At the HSE06 on r²SCAN geometries level, an In atom (bonded to 5 O; 2.95 Å from the defect) at interstitial H (charge +1; as a hydroxyl; nearest metals Ga at 2.5 Å, Ga at 2.5 Å, Zn at 2.6 Å, In at 2.9 Å and In at 3.2 Å) in low-density amorphous InGaZnO4 (4.75 g/cm³) (remark: such values missed their lab check, which had only other elements; a learned potential made the glass; the structure isn't a minimum in HSE06) shows a nuclear quadrupole interaction constant C_Q(¹¹⁵In) of -236 MHz.